Simulation summary

zinc-blende SiGe (space group #216), complex of a P atom occupying a Si lattice site and a P atom occupying a Ge lattice site, an ordered alloy, charge +1, spin 1/2, about C3v symmetry, nucleus: Ge with 1 P at 2.38 Å and 3 Si at 2.39 to 2.41 Å, 2.38 Å from the atom with the most spin, mean of 3 alike by PBEsol on HSE06 geometries (remark: the isotropic part lacks core polarization) → ⁷³Ge Fermi contact hyperfine interaction 0.11 MHz, ⁷³Ge axial hyperfine parameter b (defined by A∥ = a + 2b) -0.91 MHz
diamond-cubic Ge (space group Fd-3m), Bi on Ge's site next to a vacancy of Ge, at the measured lattice, charge 0, spin 1/2, about Cs symmetry, nucleus: Ge with 4 Ge at 2.45 to 2.48 Å, 4.2 Å from the atom with the most spin, mean of 2 alike by HSE06 hybrid DFT (remark: probably depends on the cell's size; sensitive to the k-mesh; rough, as it's sensitive to the k-mesh; the isotropic part lacks core polarization) → ⁷³Ge Fermi contact hyperfine interaction -3.56 MHz, ⁷³Ge axial hyperfine parameter b (defined by A∥ = a + 2b) -1.45 MHz
α-quartz GeO2 (space group P3121), Al on Ge's site next to a vacancy of O, charge 0, spin 1/2, about C1 symmetry, nucleus: Ge with 4 O at 1.73 to 1.75 Å, 3.17 Å from the atom with the most spin by PBEsol on HSE06 geometries (remark: the isotropic part lacks core polarization) → ⁷³Ge Fermi contact hyperfine interaction -29.8 MHz, ⁷³Ge axial hyperfine parameter b (defined by A∥ = a + 2b) -1.09 MHz
C (space group Fd-3m), Ge on C's site next to N on C's site, charge 0, spin 1/2, about Cs symmetry, nucleus: Ge with 1 N at 1.73 Å and 3 C at 1.77 to 1.79 Å, part of the defect, 2.69 Å from the atom with the most spin by r2SCAN on HSE06 geometries (remark: the isotropic part lacks core polarization) → ⁷³Ge Fermi contact hyperfine interaction 0.34 MHz, ⁷³Ge axial hyperfine parameter b (defined by A∥ = a + 2b) 0.27 MHz
beta-silicon nitride, complex of a Ge atom occupying a Si lattice site and a C atom occupying a Si lattice site, charge +1, spin 1/2, about C1 symmetry, nucleus: Ge with 4 N at 1.80 to 1.90 Å, part of the defect, 3.34 Å from the atom with the most spin by PBEsol on HSE06 geometries (remark: the isotropic part lacks core polarization) → ⁷³Ge Fermi contact hyperfine interaction 2.20 MHz, ⁷³Ge axial hyperfine parameter b (defined by A∥ = a + 2b) -0.12 MHz
aluminum nitride, complex of a S atom occupying a N lattice site and a Ge atom occupying an Al lattice site, charge -1, spin 1/2, about Cs symmetry, nucleus: Ge with 2 N at 2.00 Å, 1 S at 2.52 Å and 2 Al at 2.58 Å, part of the defect and with the most spin by r2SCAN on HSE06 geometries (remark: the isotropic part lacks core polarization) → ⁷³Ge Fermi contact hyperfine interaction -74.6 MHz, ⁷³Ge axial hyperfine parameter b (defined by A∥ = a + 2b) -28.9 MHz
bixbyite yttrium oxide, complex of an O vacancy and a Ge atom occupying an Y lattice site, charge 0, spin 1/2, on the Y site with 6 O at a mean 2.28 Å, about C1 symmetry, nucleus: Ge with 2 O at 1.92 Å, part of the defect and with the most spin by HSE06 hybrid DFT (remark: this charge is never the stable one; the isotropic part lacks core polarization) → ⁷³Ge Fermi contact hyperfine interaction -215 MHz, ⁷³Ge axial hyperfine parameter b (defined by A∥ = a + 2b) -17.2 MHz
gallium nitride, complex of a Ge atom occupying a Ga lattice site and a Ca atom occupying a Ga lattice site, charge +1, spin 1/2, about C1 symmetry, nucleus: Ge with 4 N at 1.83 to 1.89 Å, part of the defect, 4.92 Å from the atom with the most spin by HSE06 hybrid DFT (remark: the isotropic part lacks core polarization) → ⁷³Ge Fermi contact hyperfine interaction 0.11 MHz, ⁷³Ge axial hyperfine parameter b (defined by A∥ = a + 2b) -0.02 MHz